compound  space group  case  method  average volume per atom [Å^3/atom]
trigonal CrTi₂N₃  P3̄m1  uniaxially strained by +4.5% along [0001]  DFT (PBE)  9.6
hexagonal AlInAs₂  P6̄m2  -  PW91  26.1
InAlN2  P-6m2  at 16 GPa  r2SCAN meta-GGA  11.7
monoclinic SiGe  C2/m  ε_biax = -1.5% in the (100) plane  Tersoff (force field)  20.8
rhombohedral In₂PAs  R3m  ε_biax = -2.4% in the (0001) plane  DFT (PBE)  27.0
Sr2SnTiO6  P4/mmm  -  DFT (PBEsol)  12.7
Sn3SiGe4  P-43m  -0.8% biaxial strain in the (001) plane  GFN1-xTB (tight binding)  26.5
hexagonal VZr₇  P6̄m2  -  PET-OMat-S (machine-learned potential)  22.4